Calculated properties

transition-state theory on r²SCAN+rVV10 run on clean ruthenium (0001) surface, reaction CCTBA → Co2(CO)5(C6H10)* + CO* (CCTBA = dicobalt hexacarbonyl tert-butylacetylene) at a full inhibitor layer of butanethiol (bound by BuSH → C4H9S* + ½ H2; 5.7 per nm²), 1.57 nm² cell, gas at 10 Pa (remark: not checked against measurements; a surface atom is drawn up, over an unknown barrier; from a constrained structure, not a true saddle; the inhibitors move aside, over an unknown barrier; with estimated vibrations) finished: activation energy for reaction out of the adsorbed state from the Arrhenius equation at 250 °C = 5.34 eV, log10 of the first-order pre-exponential factor for reaction of the adsorbed species in s⁻¹ at 250 °C = 9.5, log10 k_fwd (k_fwd in s⁻¹, adsorbed reactant) at 250 °C = -42.0, log10 of the reaction probability per surface collision at 250 °C = -55.6
transition-state theory on rev-vdW-DF2//r²SCAN+rVV10 run on clean tungsten (110) surface, reaction HfCp2Me2 → Hf(C5H5)2Me* + Me* (HfCp2Me2 = bis(cyclopentadienyl)dimethylhafnium) at a full inhibitor layer of aniline (bound by aniline → C6H6N* + ½ H2; 2.7 per nm²), less one molecule per cell,, 1.48 nm² cell, gas at 10 Pa (remark: not checked against measurements; a lower path may exist; with estimated vibrations) finished: activation energy for reaction out of the adsorbed state from the Arrhenius equation at 250 °C = 0.75 eV, log10 k_fwd (k_fwd in s⁻¹, adsorbed reactant) at 250 °C = 2.8, log10 of the reverse rate constant in s⁻¹ at 250 °C = 5.3, log10 of forward reaction events per site per second at 250 °C, disregarding the reverse reaction = -3.0
transition-state theory on r²SCAN+rVV10 run on amorphous SiO2 film surface with an areal OH density of 4.1/nm², reaction O-H* + TiBr4 → O-TiBr3* + HBr at a full inhibitor layer of (dimethylamino)trimethylsilane (bound by SiMe3(NMe2) + H* → SiC3H9* + C2H7N; 2.8 per nm²), less one molecule per cell,, 1.45 nm² cell, gas at 10 Pa (remark: not checked against measurements; one patch of a glass that a learned potential made; the slab has a lower form; with estimated vibrations) finished: activation energy for reaction out of the adsorbed state from the Arrhenius equation at 400 °C = 0.67 eV, log10 of the first-order pre-exponential factor for reaction of the adsorbed species in s⁻¹ at 400 °C = 12.8, log10 k_fwd (k_fwd in s⁻¹, adsorbed reactant) at 400 °C = 7.8, log10 of the reverse rate constant in s⁻¹ at 400 °C = 9.2, Arrhenius desorption energy E_des of the gaseous product, T = 400 °C = 0.25 eV, log10(A_des / s⁻¹) for the gaseous product at 400 °C = 14.9
transition-state theory on optB88-vdW//r²SCAN+rVV10 run on pristine (100) surface of TiN, reaction Ru(EtCp)2 → C14H17Ru* + H* (by C-H scission, on the surface's metal atoms; Ru(EtCp)2 = bis(ethylcyclopentadienyl)ruthenium) at a full inhibitor layer of octylphosphonic acid (bound by OctPO3H2 → PC8H18O3* + ½ H2; 5.0 per nm²), less one molecule per cell,, 1.78 nm² cell, gas at 10 Pa (remark: not checked against measurements; a lower path may exist; from a constrained structure, not a true saddle; its electronic state is in doubt; with estimated vibrations) finished: activation energy for reaction out of the adsorbed state from the Arrhenius equation at 250 °C = 3.35 eV, log10 k_fwd (k_fwd in s⁻¹, adsorbed reactant) at 250 °C = -18.8
transition-state theory on HSE06-D3(BJ)//r²SCAN+rVV10 run on amorphous Si3N4 with 4.3 NH2 and 4.3 NH per nm², reaction [C8H17O3P]H* + HfCl4 → [C8H17O3P]HfCl3* + HCl at a full inhibitor layer of octylphosphonic acid (bound by OctPO3H2 + NH2* → PC8H18O3* + NH3; 4.3 per nm²), less one molecule per cell,, 1.16 nm² cell, gas at 10 Pa (remark: not checked against measurements; from a constrained structure, not a true saddle; its edge-sharing tetrahedra may be unusually reactive; one patch of a glass that a learned potential made; the reference layer relaxed to a lower form; the slab has a lower form; the top may be a constrained point on the way into the layer; with estimated vibrations) finished: activation energy for reaction out of the adsorbed state from the Arrhenius equation at 250 °C = 0.16 eV, log10 k_fwd (k_fwd in s⁻¹, adsorbed reactant) at 250 °C = 10.5, log10 of the reaction probability per surface collision at 250 °C = -3.0
transition-state theory on rev-vdW-DF2//r²SCAN+rVV10 run on bare Cu(111), reaction CCTBA → Co2(CO)5(C6H10)* + CO* (CCTBA = dicobalt hexacarbonyl tert-butylacetylene) at a full inhibitor layer of aniline (bound by aniline → C6H6N* + ½ H2; 5.4 per nm²), less one molecule per cell,, 1.48 nm² cell, gas at 10 Pa (remark: not checked against measurements; a higher saddle may lie on the way; a surface atom is drawn up, over an unknown barrier; an unconfirmed saddle; with estimated vibrations) finished: activation energy for reaction out of the adsorbed state from the Arrhenius equation at 250 °C = 2.88 eV, log10 k_fwd (k_fwd in s⁻¹, adsorbed reactant) at 250 °C = -13.1, log10 of forward reaction events per site per second at 250 °C, disregarding the reverse reaction = -21.9
transition-state theory on rev-vdW-DF2//r²SCAN+rVV10 run on amorphous HfO2 with no terminating surface groups, reaction Mo(PhEt)2 → Mo(PhEt)* + PhEt (Mo(PhEt)2 = bis(ethylbenzene)molybdenum), 1.19 nm² cell, gas at 10 Pa (remark: this method missed its lab check on sticking probabilities; a higher saddle may lie on the way; a lower path may exist; an unconfirmed saddle; an upper limit; crowded by its periodic images; one patch of a glass that a learned potential made) finished: activation energy for reaction out of the adsorbed state from the Arrhenius equation at 250 °C = 1.66 eV, log10 k_fwd (k_fwd in s⁻¹, adsorbed reactant) at 250 °C = -3.4
transition-state theory on optB88-vdW//r²SCAN+rVV10 run on clean tantalum (110) surface, reaction SiMe3(NMe2) → C5H14NSi* + H* (by C-H scission; SiMe3(NMe2) = (dimethylamino)trimethylsilane), 1.23 nm² cell, gas at 10 Pa (remark: r2SCAN+rVV10 missed its lab check on sticking probabilities) finished: activation energy for reaction out of the adsorbed state from the Arrhenius equation at 250 °C = 0.41 eV, log10 k_fwd (k_fwd in s⁻¹, adsorbed reactant) at 250 °C = 7.5, log10 of the reverse rate constant in s⁻¹ at 250 °C = -4.5, log10 of the reaction probability per surface collision at 250 °C = -1.5
transition-state theory on optB88-vdW//r²SCAN+rVV10 run on bare Pt(111), reaction C6H9* + H2O → hexyne + OH* at a full inhibitor layer of 3-hexyne (bound by hexyne → C6H9* + ½ H2; 3.0 per nm²), 1.67 nm² cell, gas at 10 Pa (remark: r2SCAN+rVV10 missed its lab check on layers' densities and losses) finished: activation energy for reaction out of the adsorbed state from the Arrhenius equation at 250 °C = 1.70 eV, log10 k_fwd (k_fwd in s⁻¹, adsorbed reactant) at 250 °C = -6.3, log10 of the reverse rate constant in s⁻¹ at 250 °C = 2.4, Arrhenius desorption energy E_des of the gaseous product, T = 250 °C = 1.63 eV, lg(k_des/s⁻¹) for gaseous product desorption, T = 250 °C = 5.1, log10 of the reaction probability per surface collision at 250 °C = -18.4
transition-state theory on optB88-vdW//r²SCAN+rVV10 run on Si(100)-(2×1), with one H on each dimer atom, carrying the product of Si-H* + Ru(C6H6)(chd) → Si-Ru(C6H6)(chd·H)*, reaction Ru(C6H6)(chd·H)* + H2 → Ru(chd·H)(H2)* + C6H6 (with the co-reactant's H-H bond parted), 1.18 nm² cell, gas at 10 Pa (remark: not checked against measurements; a higher saddle may lie on the way; a lower path may exist; with estimated vibrations) finished: activation energy for reaction out of the adsorbed state from the Arrhenius equation at 250 °C = 0.88 eV, log10 k_fwd (k_fwd in s⁻¹, adsorbed reactant) at 250 °C = 2.9, log10 of the reaction probability per surface collision at 250 °C = -9.3
transition-state theory on r²SCAN+rVV10 run on clean cobalt (0001) surface, reaction HfCpCl3 → Hf(C5H5)Cl2* + Cl* (HfCpCl3 = trichloro(cyclopentadienyl)hafnium), 0.84 nm² cell, gas at 10 Pa (remark: this method missed its lab check on sticking probabilities) finished: activation energy for reaction out of the adsorbed state from the Arrhenius equation at 250 °C = 0.16 eV, log10 of the first-order pre-exponential factor for reaction of the adsorbed species in s⁻¹ at 250 °C = 12.4, log10 k_fwd (k_fwd in s⁻¹, adsorbed reactant) at 250 °C = 10.9, log10 of the reverse rate constant in s⁻¹ at 250 °C = 9.1, log10 of forward reaction events per site per second at 250 °C, disregarding the reverse reaction = 4.1
transition-state theory on ωB97M-V//r²SCAN+rVV10 run on Si0.5Ge0.5(100)-(2×1):H (1 H per dimer atom), reaction Ge-H* + SiCl4 → Ge-Cl* + SiHCl3, 1.22 nm² cell, gas at 10 Pa (remark: r2SCAN+rVV10 missed its lab check on sticking probabilities; one random arrangement of the alloy) finished: activation energy for reaction out of the adsorbed state from the Arrhenius equation at 250 °C = 1.72 eV, log10 k_fwd (k_fwd in s⁻¹, adsorbed reactant) at 250 °C = -4.4, log10 of the reverse rate constant in s⁻¹ at 250 °C = -3.5, log10 of the reaction probability per surface collision at 250 °C = -17.0
transition-state theory on rev-vdW-DF2//r²SCAN+rVV10 run on hydroxylated hexagonal La2O3(0001), with 10.0 OH per nm², reaction [C4H9S]* + Ru(EtCp)2 → EtCp* + [C4H9S]Ru(EtCp) (Ru(EtCp)2 = bis(ethylcyclopentadienyl)ruthenium) at a full inhibitor layer of butanethiol (bound by BuSH + OH* → C4H9S* + H2O; 5.8 per nm²), less one molecule per cell,, 1.20 nm² cell, gas at 10 Pa (remark: not checked against measurements; from a constrained structure, not a true saddle; other bonds change too; the slab has a lower form; the surface has many forms, and lower ones may exist; with estimated vibrations) finished: activation energy for reaction out of the adsorbed state from the Arrhenius equation at 250 °C = 6.54 eV, log10 k_fwd (k_fwd in s⁻¹, adsorbed reactant) at 250 °C = -50.2, log10 of the reaction probability per surface collision at 250 °C = -62.5
transition-state theory on rev-vdW-DF2//r²SCAN+rVV10 run on bare cubic TaN(100), distorted, reaction EtOH → OEt* + H* (by O-H scission, on the surface's metal atoms; EtOH = ethanol), 1.54 nm² cell, gas at 10 Pa (remark: this method missed its lab check on sticking probabilities; a structure isn't fully relaxed; its electronic state is in doubt; the ideal slab's distortion is peculiar to this cell) finished: activation energy for reaction out of the adsorbed state from the Arrhenius equation at 250 °C = 0.54 eV, log10 k_fwd (k_fwd in s⁻¹, adsorbed reactant) at 250 °C = 7.8, log10 of the reverse rate constant in s⁻¹ at 250 °C = -4.3, log10 of the reaction probability per surface collision at 250 °C = -0.2
transition-state theory on rev-vdW-DF2//r²SCAN+rVV10 run on hydroxylated rutile SnO2(110), with 4.7 terminal OH and 4.7 bridging OH per nm², reaction O-H* + MoO2Cl2 → O-MoO2Cl* + HCl, 1.29 nm² cell, gas at 10 Pa (remark: this method missed its lab check on sticking probabilities; sensitive to the slab's thickness) finished: activation energy for reaction out of the adsorbed state from the Arrhenius equation at 250 °C = 0.59 eV, log10 k_fwd (k_fwd in s⁻¹, adsorbed reactant) at 250 °C = 7.7, log10 of the reverse rate constant in s⁻¹ at 250 °C = 9.8, log10 of the reaction probability per surface collision at 250 °C = -4.4
transition-state theory on r²SCAN+rVV10 run on amorphous Al2O3 with no terminating surface groups, reaction [C6H6N]* + HfCl4 → Cl* + [C6H6N]HfCl3 at a full inhibitor layer of aniline (bound by aniline → C6H6N* + H*; 2.7 per nm²), 1.11 nm² cell, gas at 10 Pa (remark: not checked against measurements; from a constrained structure, not a true saddle; one patch of a glass that a learned potential made; the products lie above the transition state; with estimated vibrations) finished: activation energy for reaction out of the adsorbed state from the Arrhenius equation at 250 °C = 0.71 eV, log10 of the first-order pre-exponential factor for reaction of the adsorbed species in s⁻¹ at 250 °C = 13.1, log10 k_fwd (k_fwd in s⁻¹, adsorbed reactant) at 250 °C = 6.3, log10 of the reaction probability per surface collision at 250 °C = -1.6
transition-state theory on optB88-vdW//r²SCAN+rVV10 run on wurtzite CoO(0001) with 5.7 bridging OH per nm² (a model of cobalt's native oxide), reaction O-H* + HfCp2Me2 → O-Hf(C5H5)2Me* + CH4 (HfCp2Me2 = bis(cyclopentadienyl)dimethylhafnium), 1.40 nm² cell, gas at 10 Pa (remark: r2SCAN+rVV10 missed its lab check on sticking probabilities; an approximate top, which may be no true saddle; the saddle covers only part of the step; this method nearly closes the oxide's gap) finished: activation energy for reaction out of the adsorbed state from the Arrhenius equation at 250 °C = 0.40 eV, log10 k_fwd (k_fwd in s⁻¹, adsorbed reactant) at 250 °C = 7.5, log10 of the reverse rate constant in s⁻¹ at 250 °C = -6.8, log10 of the reaction probability per surface collision at 250 °C = -2.7
transition-state theory on rev-vdW-DF2//r²SCAN+rVV10 run on amorphous WO3 with an OH density of 4.1 nm⁻², as a model of native W oxide, reaction O-H* + MoCl5 → O-MoCl4* + HCl at a full inhibitor layer of 3-hexyne (bound by hexyne + H* → C6H11*; 2.7 per nm²), less one molecule per cell,, 1.46 nm² cell, gas at 10 Pa (remark: not checked against measurements; from a constrained structure, not a true saddle; one patch of a glass that a learned potential made; the products lie above the transition state; with estimated vibrations) finished: activation energy for reaction out of the adsorbed state from the Arrhenius equation at 400 °C = 0.93 eV, log10 k_fwd (k_fwd in s⁻¹, adsorbed reactant) at 400 °C = 7.1, log10 of the reaction probability per surface collision at 400 °C = -6.5
transition-state theory on optB88-vdW//r²SCAN+rVV10 run on bare NiAl(110), reaction Ru(dmbd)(CO)3 → Ru(dmbd)(CO)2* + CO* (Ru(dmbd)(CO)3 = tricarbonyl(2,3-dimethylbutadiene)ruthenium), 0.92 nm² cell, gas at 10 Pa (remark: r2SCAN+rVV10 missed its lab check on sticking probabilities; a higher saddle may lie on the way; the adsorbed molecule has a nearly broken bond) finished: activation energy for reaction out of the adsorbed state from the Arrhenius equation at 250 °C = 0.01 eV, log10 k_fwd (k_fwd in s⁻¹, adsorbed reactant) at 250 °C = 12.4, log10 of forward reaction events per site per second at 250 °C, disregarding the reverse reaction = 4.1
transition-state theory on r²SCAN+rVV10 run on clean rhodium (111) surface, reaction Hf(NMe2)4 → C8H23HfN4* + H* (by C-H scission; Hf(NMe2)4 = tetrakis(dimethylamido)hafnium), 0.99 nm² cell, gas at 10 Pa (remark: this method missed its lab check on sticking probabilities; crowded by its periodic images; r2SCAN+rVV10's magnetism here may be an artefact) finished: activation energy for reaction out of the adsorbed state from the Arrhenius equation at 250 °C = 0.32 eV, log10 of the first-order pre-exponential factor for reaction of the adsorbed species in s⁻¹ at 250 °C = 13.0, log10 k_fwd (k_fwd in s⁻¹, adsorbed reactant) at 250 °C = 9.8, log10 of the reverse rate constant in s⁻¹ at 250 °C = 5.5, log10 of the reaction probability per surface collision at 250 °C = 0.0
transition-state theory on optB88-vdW//r²SCAN+rVV10 run on hydroxylated (-111) surface of monoclinic ZrO2, with 4.5 bridging OH groups per nm², reaction O-H* + HfCp2Cl2 → O-Hf(C5H5)Cl2* + CpH (HfCp2Cl2 = dichlorobis(cyclopentadienyl)hafnium), 1.33 nm² cell, gas at 10 Pa (remark: r2SCAN+rVV10 missed its lab check on sticking probabilities; a higher saddle may lie on the way; a lower path may exist; includes a rearrangement of the surface; other bonds change too) finished: activation energy for reaction out of the adsorbed state from the Arrhenius equation at 250 °C = 0.97 eV, log10 k_fwd (k_fwd in s⁻¹, adsorbed reactant) at 250 °C = 4.3
transition-state theory on optB88-vdW//r²SCAN+rVV10 run on clean (010) surface of orthorhombic NiSi (Pnma, b < a and b < c), reaction MoO2Cl2 → MoOCl2* + O* at a full inhibitor layer of aniline (bound by aniline → C6H6N* + H*; 2.7 per nm²), less one molecule per cell,, 1.13 nm² cell, gas at 10 Pa (remark: not checked against measurements; the slab has a lower form; with estimated vibrations) finished: activation energy for reaction out of the adsorbed state from the Arrhenius equation at 400 °C = 0.67 eV, log10 k_fwd (k_fwd in s⁻¹, adsorbed reactant) at 400 °C = 8.2, log10 of the reverse rate constant in s⁻¹ at 400 °C = 11.6, log10 of forward reaction events per site per second at 400 °C, disregarding the reverse reaction = 4.2